Computed values

SevenNet-0 (machine-learned potential) run on CuPdBa2 (R3m) finished: volume = 38 Å³/atom